DFT results

HfMoAs4 in Cm, #8 by PET-OMat-S (machine-learned potential) -> formation energy -0.44 eV per atom
CsCrS2 in R-3m, #166 by DFT-PBEsol -> formation energy -0.90 eV per atom
Ga4TeSe2S in P3m1, #156 by PBE+D3(BJ) -> formation energy -0.51 eV per atom
SrVS3 in P63/mmc, #194 by DFT-PBE -> formation energy -1.29 eV per atom
SnGeO2 in Cm, #8 by DFT (LDA) (remark: doubtful: it includes the strain energy of another functional's geometry) -> formation energy -1.31 eV per atom
calcite-type GaBO3 in R-3c by TPSS (remark: doubtful: it includes the strain energy of another functional's geometry) -> formation energy -2.17 eV per atom
SiGeO4 in P21 by MACE-MPA-0 (machine-learned potential) -> formation energy -2.37 eV per atom
Pb2FeNbO6 in Pmm2 by DFT-PBE -> formation energy -1.73 eV per atom
Ca2Zr2Se3Te3 in Amm2, #38 by DFT (LDA) (remark: doubtful: it includes the strain energy of another functional's geometry) -> formation energy -1.13 eV per atom
InGaS2 in P-6m2, #187 by PBEsol+D3 (remark: doubtful: it includes the strain energy of another functional's geometry) -> formation energy -0.65 eV per atom
Mn3Fe3Cd2 in P-6m2, #187 by DFT-PBEsol -> formation energy 0.37 eV per atom
AlYO3 in P3m1, #156 by MS2 -> formation energy -3.19 eV per atom [observed: AlYO3 (perovskite, Pnma): formation enthalpy -1813.4 kJ/mol, or -3.7589 eV/atom (298 K)]
InAl2 in P-3m1, #164 by SCAN -> formation energy 0.14 eV per atom
KLaHf2O6 in Pmm2, #25 by MACE-MPA-0 (machine-learned potential) -> formation energy -3.45 eV per atom
ScB2N3 in P-6m2 by PET-MAD-S 1.6 (machine-learned potential) (remark: doubtful: it includes the strain energy of another functional's geometry) -> formation energy 0.18 eV per atom
PbSi5C6 in P3m1, #156 by DFT-PBEsol -> formation energy 0.17 eV per atom
Ca2ScNbO6 in Pmm2, #25 by DFT-PBE (remark: doubtful: it includes the strain energy of another functional's geometry) -> formation energy -3.03 eV per atom
W3Al in Pm-3n, #223 by DFT-PBE -> formation energy -0.06 eV per atom
Zr2TiN3 in I4/mmm, #139 by DFT-PBEsol -> formation energy -1.91 eV per atom
PtPdGeSi in Pmc21, #26 by RPBE -> formation energy -0.46 eV per atom
TaNb5C5 in Cm, #8 by PET-OMat-S (machine-learned potential) -> formation energy -0.61 eV per atom
InGa3O6 in R32, #155 by DFT-PBEsol -> formation energy -1.84 eV per atom
TiW3C2N2 in P3m1 by PET-OMAD-S (machine-learned potential) -> formation energy -0.60 eV per atom
AgNiCu2 in R-3m, #166 by MACE-MPA-0 (machine-learned potential) -> formation energy 0.13 eV per atom
SiGe5P8 in Pm, #6 by DFT-PBE (remark: doubtful: it includes the strain energy of another functional's geometry) -> formation energy 0.21 eV per atom
beta-stannous selenide in Cmcm, #63 by r²SCAN+rVV10 -> formation energy -0.46 eV per atom [observed: formation enthalpy -94.5 kJ/mol (β, 298 K)]
In3NPAs in P3m1 by DFT (LDA) (remark: doubtful: it includes the strain energy of another functional's geometry) -> formation energy -0.01 eV per atom
Ti2Nb3N5 in P-6m2, #187 by DFT (LDA) -> formation energy -1.69 eV per atom
ScCuOTe in Pmm2, #25 by MACE-MPA-0 (machine-learned potential) (remark: doubtful: it relaxed to a cell whose proportions differ from the given one's by over 8%) -> formation energy -1.45 eV per atom
LaZnSbSe in P4/nmm, #129 by DFT-PBE -> formation energy -0.95 eV per atom
Si5C4Ge in R3m, #160 by DFT-PBE -> formation energy -0.02 eV per atom
MgPt3N3F3 in Pm, #6 by PET-MAD-S 1.6 (machine-learned potential) -> formation energy -0.56 eV per atom